Calculated properties

## aqueous cleavage of the Si-H bond in SiH2(NH2)-H (cluster model of H-rich nitride or polysilazane) by HF2⁻, 3 further explicit waters, etchant at 1 mol/L, associative path
r²SCAN-D4/SMD//B3LYP-D4 results
remark: this method missed its lab check
ΔG(INT3) vs. separated reactants (bond broken, new group on the center, 25 °C): 10.9 kJ mol⁻¹
free energy of the H-transfer transition state TS4 relative to the isolated reactants at 25 °C: 17.6 kJ mol⁻¹
G(product complex) − G(separated reactants) at 25 °C: -85.4 kJ mol⁻¹

## hydroxylated monoclinic HfO2(-111), with 2.3 terminal OH and 2.3 bridging OH per nm², then modified (added HCl: 0.8 per nm²), recoil ejection of Cl from the surface, kick along the outward normal to the Cl atom, which has 1 Cl-Hf bond to the surface and is outermost, 1.31 nm² cell at 0 K, one trajectory after a recoil of 6.114 eV
r²SCAN molecular dynamics results
magnetisation integrated within the Cl's atomic spheres at t = 10.3 fs: 0.00 Bohr magnetons
magnetisation integrated within the Cl's atomic spheres at t = 19.3 fs: 0.00 Bohr magnetons
magnetisation integrated within the Cl's atomic spheres at t = 29.8 fs: 0.00 Bohr magnetons
magnetisation integrated within the Cl's atomic spheres at t = 40.3 fs: 0.00 Bohr magnetons
magnetisation integrated within the Cl's atomic spheres at t = 52.3 fs: 0.00 Bohr magnetons